Within rev-vdW-DF2, the band of the bend of OH bonded to Si (mixed with the motion of the slab's own bonds; the higher in wavenumber of 2 such; one mode per cell) at the reacting site before the step O-H* + SiMe3Cl → O-SiMe2Cl* + CH4 on amorphous SiO2 with 4.1 OH per nm² (1.5 nm² cell) (remark: not checked against measurements; one small patch, and a learned potential made the glass; less sure, as it couples to atoms that were held) is found to have an out-of-plane IR intensity per cell of 87 km/mol. Interstitial fluorine at the 30° Shockley partial with an carbon core in SiC [F4̄3m] (Burgers vector 1/6⟨112⟩, line along ⟨110⟩, glide plane (111), core structure: glide set, with its core atoms paired along the line, one defect per 12.3 Å of line) was studied in r2SCAN (remark: not checked against measurements), where its charge transition level ε(0/-1) at the dislocation core, relative to the bulk VBM equals 0.56 eV and its ε(+1/-1) − E_VBM in the bulk equals 0.71 eV. CF₃C(O)CC(CF₃)O adsorbed on the Al/Cu-terminated (101) surface of θ-CuAl₂ was studied in rev-vdW-DF2, where its q_Bader(ads) equals -3.29 e, its ΔΦ_ads at an area of 1.88 nm² per adsorbate equals 0.38 eV and its highest-frequency harmonic mode of the adsorbate equals 1514 1/cm. Within RPBE//rev-vdW-DF2, the reaction Ru(chd)(CO)3* → Ru(cyclo[CH2CHCHCHCHCH])(CO)3* + H* on Ru/Si-terminated CsCl-type RuSi(110) (chd: 1,3-cyclohexadiene) (remark: this method puts whole depositions too far uphill; an adsorbate's ring lies on the surface, and has nearly left its metal) is found to have a reaction energy E_rxn, non-interacting separate adsorbates of 0.67 eV. A C atom (bonded to 2 H, C and S) of intact adsorbed BuSH on adsorbate-free W (110) facet (at a coverage of 0.88/nm²) was studied in RPBE ΔSCF on r²SCAN+rVV10 geometries (remark: its lab check passed, but had no case like this; at best metastable, as a reacted form is lower), where its C 1s binding energy (referenced to the Fermi level, calibrated to one measured line) equals 284.99 eV. Within HISS + one-dimensional multiphonon theory with HSE06 coupling, Cu on Zr's site in monoclinic ZrO2 [P21/c] (net spin 3 μB at charge +2 and 2 μB at charge +1) (remark: the same atoms are lower as another defect; the spin is unsure; the host also self-traps holes; from an extrapolated curve; such values missed their lab check badly, and real capture can be far faster) is found to have a direct MPE hole capture cross section at 300 K (initial charge +1) of 7.3e-17 cm². Within r2SCAN, an O atom (bonded to 2 In, 1 Ga and 1 Zn; 2.96 Å from the defect) at an O vacancy with one H 2.9 Å away (charge -1; as H on metal; the missing O was bonded to 3 In and 1 Zn; the metals nearest to the vacant site are In at 1.9 Å, In at 2.1 Å, Zn at 2.2 Å, In at 2.2 Å and In at 3.6 Å) in a-In–Ga–Zn–O with cation ratio In:Ga:Zn = 4:1:1 (remark: not checked against measurements; a learned potential made the glass; it may ionize in a larger cell; metals trap two of the electrons, and in HSE06 such forms are almost never as stable as charge +1; without the cell's charged background, about 0.2 eV higher per unit of positive charge; with the core hole its sign may differ) is found to have an O 1s XPS binding energy shift (initial-state approximation) referenced to the mean of all O sites in the defect-free film of -0.04 eV and a defect-induced initial-state shift in the O 1s binding energy of the same atom of -0.18 eV. Within binary-encounter-Bethe (BEB) theory on G0W0 levels//ωB97X-D3(BJ), gaseous AlF(OH)2 (name: fluorodihydroxoaluminium) (remark: not checked against measurements) is found to have a 15 eV total electron ionisation (EI) cross-section of 0.389 Å², a 20 eV total electron ionisation (EI) cross-section of 1.77 Å², a 30 eV total electron ionisation (EI) cross-section of 4.10 Å², a 50 eV total electron ionisation (EI) cross-section of 6.41 Å², a 70 eV total electron ionisation (EI) cross-section of 7.22 Å² and a 100 eV total electron ionisation (EI) cross-section of 7.43 Å². Within PBE0-D3(BJ)/SMD//B3LYP-D4, the aqueous-phase reaction of H2O with Si(SiH₃)(OH)₂-SiH₃ (Si cluster model) that breaks the Si-Si bond (+4 explicit H2O, pure H2O, direct, no adduct) (remark: this method missed its lab check) is found to have a G(reactant complex) − G(separated reactants) at 25 °C of 8.1 kJ/mol, a Gibbs energy change ΔG at 25 °C on going from the separate reactants to the first transition state (in which Si–O forms, Si–Si breaks and H is transferred) of 84.2 kJ/mol, a relative Gibbs energy ΔG of the intermediate (bond cleaved, incoming group bound to the central atom, 25 °C, separated reactants as zero) of 66.4 kJ/mol and a ΔGPC relative to isolated reactants (T = 25 °C) of -75.4 kJ/mol. Within HSE06 ΔSCF on r²SCAN+rVV10 geometries, a surface O atom (bonded to Ge, and to Zr of the adsorbate; 0.1 Å above the adsorbate-free surface's top heavy atom) beside the adsorbed product of the step O-H* + ZrCl4 → O-ZrCl3* + HCl on Ge(100)-(2×1) with every dimer capped by one OH and one H, the OH groups aligned on one side of the row (at a coverage of 0.78/nm²) (remark: its lab check passed, but had no case like this; the product may have lower forms) is found to have a binding energy Eb of the oxygen 1s level with respect to the vacuum level of the surface without adsorbates (calibrated to one measured line) of 535.15 eV. Within RPBE on r²SCAN geometries, Sn impurity in TaC [Fm3̄m] (Δμi ≤ 0 and vacancy E_f ≥ 0 as the only bounds on the rich limits, no limits from other compounds) (remark: not checked against measurements) is found to have an activation energy for interstitial diffusion at equilibrium under Ta-rich conditions, referenced to the most stable site of 11.88 eV and an activation energy for interstitial diffusion at equilibrium under C-rich conditions, referenced to the most stable site of 12.30 eV. the reaction Rh(acac)(CO)2* → Rh(CH3C(O)CHC(CH2)O)(CO)2* + H* on Rh(111) precovered with 6.4 CH3 per nm² (1.57 nm² cell, acac: acetylacetonate) was studied in harmonic transition-state theory on optB88-vdW//rev-vdW-DF2 (remark: the same calculation in rev-vdW-DF2 missed its lab check on clean surfaces' barriers; the barrier may be too high, as the path starts above the reactants' lowest state; any barrier to entering the layer is left out; may be too fast, as any rise to the separated fragments isn't counted), where its log10 of the reactive uptake coefficient at 300 °C, excluding site blocking by the layer equals 0.0. Within PBEsol, Cl diffusion along the coincidence interface of Ir(111) with Si-terminated 3C-SiC(111) (coincidence-site match of 4:3 surface cells, θ = 30°, SiC strain 1.9%, 1.9%) (remark: the same calculation in r2SCAN missed its lab check; an idealized interface) is found to have a diffusion activation energy along [1̄01], including any defect formation of 3.89 eV, a diffusion activation energy along [12̄1], including any defect formation of 3.89 eV, an activation energy difference relative to bulk diffusion, along the easiest direction of 0.42 eV and an activation energy in the easiest direction minus the bulk value, plus the segregation energy of -1.57 eV. Within HSE06 on r²SCAN geometries, an H atom (neighbours Ga at 1.55 Å (which has 3 O); nearest O at 2.49 and 2.52 Å) at an O vacancy with one H 3.9 Å away (charge -1; as H on metal; the missing O was bonded to 2 Ga and 1 Zn; the metals nearest to the vacant site are Zn at 1.2 Å, Ga at 1.8 Å, Ga at 2.2 Å, Zn at 3.1 Å and Zn at 3.6 Å) in a-In–Ga–Zn–O with cation ratio In:Ga:Zn = 1:3:2 (remark: such values missed their lab check, which had only other elements; a learned potential made the glass; metals trap two of the electrons, and in HSE06 such forms are almost never as stable as charge +1; includes a lasting rearrangement of the glass) is found to have a ²H NMR quadrupolar coupling parameter C_Q of 0.077 MHz and an EFG tensor asymmetry of 0.10. An O atom (bonded to 3 Ga; 2.96 Å from the defect) at interstitial H (charge -1; as a hydroxyl; nearest metals Ga at 2.4 Å, Ga at 2.4 Å, Ga at 2.6 Å, Ga at 2.9 Å and Ga at 3.0 Å) in amorphous ternary oxide containing gallium and zinc in a mole ratio of 2 to 1 was studied in LAK on r²SCAN geometries (remark: such values missed their lab check; a learned potential made the glass; metals trap two of the electrons; includes a lasting rearrangement of the glass), where its ¹⁷O C_Q equals 4.18 MHz. a short-circuited Rh(111)/Hf₀.₅Zr₀.₅O₂(111)/Rh(111) capacitor with the film in the ferroelectric Pca2_1 phase (6 cation planes thick, ordered alloy, fcc Rh strained to fit the film, abrupt single-domain model, polarization counted from cubic fluorite, with 1/2 H added for each outermost cation at its top interface, polarized away from the top interface, planes counted from the interface that the polarization points away from) was studied in r²SCAN+rVV10 (remark: not checked against measurements), where its average Bader charge of the cations in cation plane 1 equals 2.62 e, its average Bader charge of the cations in cation plane 2 equals 2.67 e, its average Bader charge of the cations in cation plane 3 equals 2.67 e, its average Bader charge of the cations in cation plane 4 equals 2.67 e, its average Bader charge of the cations in cation plane 5 equals 2.67 e and its average Bader charge of the cations in cation plane 6 equals 2.54 e. Within HSE06, Hf-site Ga neighboring O-site N in ordered Hf₀.₅Zr₀.₅O₂ [Pc] (ordered phase of the alloy, minimum-energy defect configuration at each q) (remark: not checked against measurements) is found to have a min eig(Pij), elastic dipole tensor, q = +2, EF − E_VBM = 0 (positive for expansion) of -3.1 eV, a second-largest principal value of the elastic dipole tensor Pij at q = +2 with the Fermi level at the valence band edge (positive sign for expansion) of 5.4 eV and a P1 in the +2 charge state for EF = Ev (elastic dipole principal values ordered P1 ≥ P2 ≥ P3, positive for dilatation of the crystal) of 10.2 eV. Within PBEsol ΔSCF on r²SCAN+rVV10 geometries, an O atom (bonded to C, and to Al of the surface) of intact adsorbed acetylacetone (enol) on AlN(0001) with 75% F coverage relative to the top-layer Al sites (at a coverage of 1.00/nm²) (remark: not checked against measurements; the slab has an unscreened polarization field; a bond of the surface opens) is found to have a core-level shift (CLS) of O 1s with respect to O bound to C in the free acetylacetone molecule of 1.29 eV. Within r²SCAN+rVV10, the reaction O-SiH3* + H2O → O-SiH2(OH)* + H2 (co-reactant's ligand exchange; following O-H* + SiH3(NiPr2) → O-SiH3* + HNiPr2; the grafted Si is bonded to one O of the surface) on hydroxylated α-Al₂O₃(0001) slab carrying 15.3 bridging OH groups per square nanometre (1.37 nm² surface cell) is found to have a zero-point energy correction to the activation barrier from the adsorbed state of -0.12 eV, a ΔE_ZPE of the TS, referenced to infinitely separated reactants of -0.03 eV, a ΔZPE of adsorption prior to reaction of 0.09 eV and a zero-point energy correction to the reaction energy (separated reactants to separated products) of -0.11 eV. Within r²SCAN+rVV10, a short-circuited Mo(110)/HfO₂(001)/Mo(110) capacitor with a polar Pca2_1 film (10 metal-cation planes, bcc Mo coherently strained to the film, abrupt and single-domain, polarization relative to the cubic fluorite phase, counting from the interface the polarization points away from) (remark: not checked against measurements) is found to have an average Bader charge of the cations in cation plane 1 of 2.45 e, an average Bader charge of the cations in cation plane 2 of 2.66 e, an average Bader charge of the cations in cation plane 3 of 2.66 e, an average Bader charge of the cations in cation plane 4 of 2.66 e, an average Bader charge of the cations in cation plane 5 of 2.66 e and an average Bader charge of the cations in cation plane 6 of 2.66 e. Within r2SCAN, an O atom (bonded to 3 In and 1 Zn; 3.99 Å from the defect) at interstitial H (charge +1; as a hydroxyl; nearest metals Zn at 2.5 Å, In at 2.6 Å, In at 2.6 Å, In at 2.7 Å and In at 3.1 Å) in amorphous In-Zn oxide (In:Zn = 1:1) (remark: such values missed their lab check; a learned potential made the glass; includes a lasting rearrangement of the glass) is found to have a ¹⁷O C_Q of 2.23 MHz and an EFG tensor asymmetry of 0.56. Within r2SCAN, an O atom (bonded to 1 In and 2 Ga; 2.74 Å from the defect) at an O vacancy with one H 2.1 Å away (charge -1; as H on metal; the missing O was bonded to 1 In and 2 Ga; the metals nearest to the vacant site are Ga at 1.6 Å, Ga at 1.6 Å, In at 2.3 Å, Ga at 3.5 Å and Ga at 3.8 Å) in a-In–Ga–Zn–O with cation ratio In:Ga:Zn = 2:3:1 (remark: such values missed their lab check; a learned potential made the glass; metals trap two of the electrons, and in HSE06 such forms are almost never as stable as charge +1) is found to have a ¹⁷O C_Q of 4.22 MHz and an EFG tensor asymmetry of 0.89. Within HSE06 on r²SCAN geometries, a Ga atom (bonded to 4 O; 3.97 Å from the defect) at interstitial H (charge -1; as H on metal; nearest metals Zn at 1.6 Å, Zn at 1.8 Å, Ga at 2.8 Å, Zn at 2.9 Å and Zn at 2.9 Å) in amorphous ternary oxide containing gallium and zinc in a mole ratio of 1 to 1 (remark: such values missed their lab check; a learned potential made the glass; usually not the lowest form at this charge; the sign means little, as η is near 1) is found to have a ⁷¹Ga C_Q of -22.3 MHz. Ga-site B neighboring a Li interstitial in GaN (charge +1, Cs symmetry, local vibrational mode: the 8th highest of 9, in a phonon gap) was studied in r2SCAN, where its fraction of the mode's kinetic energy on a Ga atom 2.54 Å from the defect's Li atom equals 0.02 and its angle between the c axis and the displacement of the defect B atom equals 44 degrees.